ωB97M-V without VV10//ωB97X-D3(BJ) predicts that gaseous CH2F2 (name: difluoromethane) has a dipole moment of 1.95 D and a mean static electronic polarizability of 2.65 Å³. ωB97M-V without VV10//ωB97X-D3(BJ) predicts that gaseous AsO(OH) (name: hydroxooxoarsenic) has a dipole moment of 1.84 D. PBE0-D3(BJ) gives gaseous In(nacnac) (nacnac: N,N'-dimethyl-2,4-pentanediiminato) a dipole moment of 2.07 D, a HOMO energy of -5.49 eV, a calculated HOMO-LUMO gap of 4.69 eV, a zero-point energy of 507.1 kJ/mol, a standard entropy at 298 K of 450 J/(mol K) and a harmonic wavenumber of the strongest infrared band of 1621 cm-1. ωB97M-V without VV10//ωB97X-D3(BJ) predicts that gaseous Ti(NH2)2 (name: diamidotitanium) has a dipole moment of 0.73 D. ωB97M-V without VV10//ωB97X-D3(BJ) predicts that gaseous RuCpH(CO)2 (name: dicarbonyl(cyclopentadienyl)hydridoruthenium) has a dipole moment of 3.22 D. PBE0-D3(BJ) predicts that gaseous ZnMe(nBu) has a dipole moment of 0.23 D, a HOMO energy of -6.79 eV, a calculated HOMO-LUMO gap of 6.49 eV, a zero-point energy of 410.9 kJ/mol, a standard entropy at 298 K of 411 J/(mol K) and a harmonic wavenumber of the strongest infrared band of 3009 cm-1. ωB97M-V without VV10//ωB97X-D3(BJ) gives gaseous CuCp(C2H4) (name: (cyclopentadienyl)(ethylene)copper) a dipole moment of 2.57 D. rev-vdW-DF2 gives gaseous Ti(C5Me5)(C7H15N2)(Me)2 (C7H15N2 has SMILES CCN=C[N-]C(C)(C)C) (from the crystal with space group P21/c, 4 formula units per primitive cell, hypothetical packing copied from the Zr analogue, an ordered model of a disordered crystal) a dipole moment of 2.09 D, a mean Ti-N bond length of 2.178 Å and a mean Ti-C bond length of 2.325 Å. rev-vdW-DF2 predicts that gaseous Zn(C9H16NO2)2 (C9H16NO2 has SMILES CCOC([O-])=CC(C)=NC(C)C) (from the crystal with space group P21/c, 4 formula units per primitive cell) has a dipole moment of 1.10 D, a mean Zn-O bond length of 1.991 Å and a mean Zn-N bond length of 1.966 Å. ωB97M-V without VV10//ωB97X-D3(BJ) gives gaseous TiH2Cl2 (name: dichlorodihydridotitanium) a dipole moment of 0.28 D. ωB97M-V without VV10//ωB97X-D3(BJ) predicts that gaseous dmap (name: 1-dimethylamino-2-propoxyl radical) has a dipole moment of 2.08 D. scalar-relativistic r2SCAN gives a neutral Cu atom interacting with a neutral Ba atom in vacuum (lowest electronic state found, positive if the Ba end is positive) a dipole moment (0.3 Å apart) of -0.09 D, a dipole moment (0.35 Å apart) of 0.18 D, a dipole moment (0.4 Å apart) of -0.05 D, a dipole moment (0.45 Å apart) of -0.13 D, a dipole moment (0.5 Å apart) of -0.36 D and a dipole moment (0.6 Å apart) of 0.88 D. ωB97M-V without VV10//ωB97X-D3(BJ) gives gaseous ZnH(CF3) (name: hydrido(trifluoromethyl)zinc) a dipole moment of 2.39 D. PBE0-D3(BJ) gives gaseous [Zn(nPr)2]2 a dipole moment of 0.34 D, a HOMO energy of -6.56 eV, a calculated HOMO-LUMO gap of 5.98 eV, a zero-point energy of 978.3 kJ/mol, a standard entropy at 298 K of 667 J/(mol K) and a harmonic wavenumber of the strongest infrared band of 3096 cm-1. ωB97M-V without VV10//ωB97X-D3(BJ) predicts that gaseous Sn(OEt) (name: ethoxotin) has a dipole moment of 1.16 D. scalar-relativistic r2SCAN gives a neutral N atom interacting with a neutral Re atom in vacuum (lowest electronic state found, positive if the Re end is positive) a dipole moment (1.1 Å apart) of -0.41 D, a dipole moment (1.2 Å apart) of 0.58 D, a dipole moment (1.3 Å apart) of 0.23 D, a dipole moment (1.4 Å apart) of 1.01 D and a dipole moment (1.5 Å apart) of 1.63 D.